Calculated properties

N2H4* decomposition to 2 NH2* on the (0001) surface of ruthenium already carrying 1.9 cyclopentadienyl (Cp) groups per square nanometer, surface cell area 1.59 nm² by RPBE//rev-vdW-DF2 (remark: the clean surface's cell may differ in width) -> E_TS(covered) − E_TS(clean), both relative to the gas phase 0.58 eV
reaction Rh(acac)(cod)* → Rh(CH3C(O)CHC(CH2)O)(cod)* + H* on Rh(111) precovered with 5.7 NH per nm², 1.57 nm² cell, acac: acetylacetonate, cod: 1,5-cyclooctadiene by r²SCAN+rVV10//rev-vdW-DF2 (remark: the same calculation in rev-vdW-DF2 missed its lab check on clean surfaces' barriers; the slab's lower magnetic state isn't used; it binds differently on the clean surface) -> E_TS(covered) − E_TS(clean), both relative to the gas phase 2.29 eV
the reaction Mo(C6H6)2* → Mo(C6H6)* + C6H6* on Mo(110) precovered with 4.6 NH per nm², 1.75 nm² cell by RPBE//rev-vdW-DF2 (remark: the clean surface's value is doubtful; the saddle is mainly another motion than the bond's breaking; it binds differently on the clean surface) -> E_TS(covered) − E_TS(clean), both relative to the gas phase 1.86 eV
IrCl* → Ir* + Cl* on O-precovered Ir(111) (9.7 O/nm²), surface cell area 1.03 nm² by rev-vdW-DF2 (remark: this method missed its lab check on clean surfaces' barriers; the barrier may be too high, as the path starts above the reactants' lowest state; the saddle has no imaginary mode on a rigid slab; the layer rearranges into a higher form than its reference, and a lower one may exist; the search may have missed a lower arrangement of the layer) -> E_TS(covered) − E_TS(clean), both relative to the gas phase 1.38 eV
surface reaction SiH4(a) → SiH3(a) + H(a) on the Si termination of CoSi2(111) in the presence of 16.1 preadsorbed Si atoms per nm², surface cell area 1.12 nm² by RPBE//rev-vdW-DF2 (remark: the clean surface's value is doubtful; it binds differently on the clean surface) -> E_TS(covered) − E_TS(clean), both relative to the gas phase 0.72 eV
reaction Al(CH3)3* → Al(CH3)2* + CH3* on Al/Ni-terminated NiAl(110) precovered with 3.2 CH2CHCH2 per nm², surface cell area 0.94 nm² by rev-vdW-DF2 (remark: this method missed its lab check on clean surfaces' barriers; the saddle has no imaginary mode on a rigid slab; it binds differently on the clean surface) -> E_TS(covered) − E_TS(clean), both relative to the gas phase 0.48 eV
the reaction Cu(acac)2* → Cu(CH3C(O)CHC(CH2)O)(acac)* + H* on Al-terminated θ-CuAl2(001) precovered with 15.9 Al per nm², 1.83 nm² cell, acac: acetylacetonate by optB88-vdW//rev-vdW-DF2 (remark: the same calculation in rev-vdW-DF2 missed its lab check on clean surfaces' barriers; the clean surface was searched harder than the layer) -> E_TS(covered) − E_TS(clean), both relative to the gas phase 0.56 eV